Simulation summary

Sr2OI2 in Ibam, temperature: 300 | r2SCAN+rVV10 | lattice thermal conductivity in its best direction at 300 K by the Boltzmann equation in r2SCAN: 1.64 W/(m K) | mean lattice thermal conductivity with one isotope of each element at 300 K by the Boltzmann equation in r2SCAN: 0.98 W/(m K) | share of the heat-carrying phonons' scattering that is by four-phonon collisions at 300 K by the Boltzmann equation in r2SCAN: 12 % | free path beyond which half of the heat is carried at 300 K by the Boltzmann equation in r2SCAN: 3.5 nm